Computed values

ordered Sn0.25Ge0.625Si0.125 (#156), neutral Ge-on-Si antisite defect, 32-atom cell, chemical potentials of the pure elements by DFT-PBEsol => formation energy -0.13 eV
monoclinic Ag2CO3, (001) face, slab thickness = 9.8 Å by DFT-PBE => computed Eg 1.19 eV [observed: bulk Ag2CO3 (monoclinic, P21/m): band gap = 2.5 eV]
Hg3Li (#194) by DFT-PBE => formation enthalpy -0.20 eV per atom [observed: formation enthalpy = -0.2928 eV/atom]
LiPN2 (I-42d), (110) surface, 8.1 Å film by DFT-PBE => mean distance to the closest neighbouring atom 1.714 angstrom, slab thickness d between the centres of the outermost atoms 7.179 angstrom, closest atom–atom distance 1.528 angstrom
LiBiCl2Br2 (#65), two-dimensional structure, 2 monolayers by PBE0@PBE => E_vac − E_VBM 7.76 eV
Al4Te2SeS (#156) by PBE+D3(BJ) => crystal density 3.700 g/cm^3, mean distance to the closest neighbouring atom 2.518 angstrom, unit cell dimension a 3.856 angstrom, c 16.53 angstrom, mean interatomic distance between aluminum and its 4 nearest neighbouring atoms 2.540 angstrom
K4Bi2O5 (#38) by optB88-vdW => formation enthalpy -1.50 eV per atom
ordered ZnS0.5Se0.5 (#160), (11-20) face, slab thickness = 5.8 Å by DFT-PBEsol => electron affinity 3.73 eV
half-Heusler ScPtSb (#216), Au substitutional on Pt, sublattice concentration 1/8 by DFT-r2SCAN => unit cell dimension a 6.379 angstrom, mean distance between the dopant and its 8 nearest neighbours 2.810 angstrom, change in average atomic volume 1.090 %
α-LiAlO2 (R-3m), (11-20) surface, 8.4 Å film by DFT-r2SCAN => computed smallest direct gap 4.243 eV
CsGaTeS (#9) by DFT-PBE => formation enthalpy -0.90 eV per atom
GaVS4 (#63), (110) face, slab thickness = 5.6 Å by PET-OMAD-S (machine-learned potential) => surface energy 0.79 J/m²